| Compound | Space group | Method | Volume V after geometry optimisation with a machine-learned force field [Å3/atom] | E_f (MLIP energies, MLIP-relaxed geometries) [eV/atom] | Formation energy with respect to competing phases, with relaxations and energies from the same ML interatomic potential [meV/atom] |
|---|---|---|---|---|---|
| SrCu3Al2 | No. 191 | the learned potential PET-MAD, at its own relaxed structure and not DFT's | 16.99 | -0.228 | 64 |